Crystal, Space group, Case, Method, Remark, Result
fluorite plutonium dioxide, -, "neutral interstitial H atom, oxygen-rich, 24 atoms/cell", DFT (PBEsol), -, energy of formation 1.20 eV
Ca4Cu3Zn, "Pmm2, no. 25", "neutral Cu interstitial, 32-atom simulation cell", HSEsol, -, density of electronic states g(E) within roughly 0.4 eV on either side of the Fermi level 0.475 states/eV per atom
In5GaPSb5, "Cm, no. 8", "Ge-for-In substitution (site 1 of 5), substitution level 1/15", N12, doubtful, ΔE_sub 0.55 eV
Zr3NbC2N2, P-6m2, "neutral C vacancy, 32-atom cell", r²SCAN+D3(BJ), -, density of electronic states g(E) within roughly 0.4 eV on either side of the Fermi level 0.292 states/eV per atom
MgYCu4, "F-43m, no. 216", "neutral Cu-on-Y antisite defect, 24-atom simulation cell", rMS-RPBEl, -, density of electronic states g(E) within roughly 0.4 eV on either side of the Fermi level 0.464 states/eV per atom
ScHf4Zn5, P4/mmm, -, r2SCAN meta-GGA, -, heat of formation -0.27 eV per atom
K2MnH6, "Fm-3m, no. 225", -, r²SCAN+rVV10, -, electron effective mass 2.21 m₀
Mg2Zr2Zn, -, "(001) surface slab, thickness t ≈ 10 Å (ordered-cell indices), In substitution at the outermost Mg sites", DFT (PBEsol), -, ⟨dNN⟩ 2.951 angstrom; thickness d from the bottommost to the topmost atom 7.925 angstrom; dNN between a substituted site and the rest of the film 3.077 angstrom
Ba2GaNbO6, P4/mmm, "neutral O vacancy (next to 2 Ga), 30-atom cell, from the pure elements", MACE-MPA-0+D3(BJ) (machine-learned potential), -, energy of formation 3.93 eV
hafnium molybdate, "P-3m1, no. 164", -, rev-vdW-DF2, -, electron effective mass 0.89 m₀
Ni5Cu (110), "P4/mmm, no. 123", slab thickness = 3.5 Å, PBEsol+DMFT, -, calculated VBM–CBM gap 0.00 eV
Ru5Co2, R-3m, -, r2SCAN meta-GGA, -, total magnetic moment per atom 0.59 Bohr magnetons per atom
RuSeTe, P21/c, "(010) surface, 12.3 Å film", MGGAC, -, E_vac − E_VBM 5.20 eV
LiSr2SiO4F, P21/m, -, HSE06 hybrid DFT, -, lattice constant a 6.565 angstrom; b-axis lattice constant 5.415 angstrom; unit-cell parameter c 6.929 angstrom
InGaAl3Sb5, Imm2, "(010) surface, 4.4 Å film", r2SCAN meta-GGA, -, conduction band minimum below the vacuum level 3.82 eV
Ba3VO5, "I4/mcm, no. 140", -, optPBE-vdW, doubtful, calculated largest gap near EF 2.114 eV